rev-vdW-DF2 predicts that AlI2 adsorbate on D0₂₃-type ZrAl3(110), Al termination (remark: this method missed its lab check; some starts fell apart, so it may be short-lived) has an E_form (ref. Al(s), HI(g), H2(g)) of -3.58 eV.
hybrid DFT (HSE06) predicts that an Os substitutional on Zr in monoclinic zirconia (P21/c) (charge -1, spin 1/2, about C1 symmetry, nucleus: Zr with 7 O at 2.06 to 2.26 Å, 3.19 Å from the atom with the most spin) has a N↑ − N↓ in the atom's Voronoi cell of 0.000 electrons, a s-projected spin magnetization within the atom's PAW sphere of 0.002 electrons and an atomic d spin population ρd (PAW sphere) of -0.001 electrons.
r²SCAN+rVV10 gives a free-standing Hf0.5Zr0.5O2 slab (parent phase: monoclinic P21/c, orientation: (001), cation layers: 6) (Hf and Zr in alternate planes, 2×1 cell, bare, doped with 2 Y for Hf and 1 O vacancy per 53 Å² cell, dopants in the outermost cation layer at the face with the lower vacuum level before doping) (remark: this method missed its lab check) a ΔE_seg of Y from the middle of the slab (favorable if < 0) of -0.779 eV per Y.
HSE06-D3(BJ)//r²SCAN+rVV10 gives the etch step (*O)2Si(OH)2 + HF(g) + NH3(g) → (*O)SiF(OH)2 + *OH + NH3(g) (HF breaking the Si-O back bond, with NH3 as the proton's relay) on amorphous SiO2 surface with 4.1 OH nm⁻² (at a site where one Si atom starts bonded to O at 1.60, O at 1.63, O at 1.64, O at 1.64 Å, 1.45 nm² cell) (remark: r2SCAN+rVV10 missed its lab check on barriers; a higher saddle may lie on the way; one patch of a glass that a learned potential made; one site of one small amorphous model; the saddle covers only a later part of the step; the surface is metastable, as it has a lower form) a forward activation barrier starting from the adsorbed reactant of 0.71 eV and an ETS relative to the separated reactants of -1.05 eV.
r²SCAN+rVV10//rev-vdW-DF2 predicts that the reaction Rh(Me-amd)(CO)2* → Rh(Me-amd)(CO)* + CO* on Rh(111) precovered with 23.5 B per nm² (1.57 nm² cell, Me-amd: N,N'-dimethylacetamidinate) (remark: the same calculation in rev-vdW-DF2 missed its lab check on clean surfaces' barriers; the layer has a lower arrangement that the search missed; the surface itself rearranges; the search may have missed a lower arrangement of the layer; the slab's lower magnetic state isn't used) has a transition-state energy relative to the gas-phase reactant of -1.73 eV and a difference in gas-referenced transition-state energy between the covered and clean surfaces (covered − clean) of 2.23 eV.
ωB97X-D3(BJ) gives the ZrF3I···SiH2FI product complex formed by gas-phase ligand exchange between ZrF4 and SiH2I2 (singlet) an entropy relative to the separated reactants at 298 K and 1 bar of -142.8 J/(mol K) and a Hirshfeld partial charge summed over the first reactant's atoms of -0.11 e.
HSE06 on r²SCAN geometries gives a Zn atom (bonded to 4 O; 3.36 Å from the defect) at an O vacancy (charge +2; the missing O was bonded to 2 Ga and 2 Zn; nearest metals Zn at 2.1 Å, Ga at 2.2 Å, Ga at 2.5 Å, Zn at 2.6 Å and Zn at 3.1 Å) in amorphous Ga-Zn oxide (Ga:Zn = 1:2) (remark: such values missed their lab check; a learned potential made the glass; includes a lasting rearrangement of the glass) an electric quadrupole interaction constant C_Q(⁶⁷Zn) of 33.6 MHz.
DD-PBE0 predicts that an O vacancy occupied by a single H atom in amorphous In-Ga-Sn-O (In:Ga:Sn = 4:1:1) (Fermi level at the conduction band minimum, against ½O2 and ½H2) (remark: a learned potential made the glass; not checked against measurements; some of its traps are shallow in r2SCAN, and may ionise in a larger cell; at some sites another trap is over 1 eV lower) has a standard deviation of the defect formation energy across sites (q = -1) of 0.56 eV.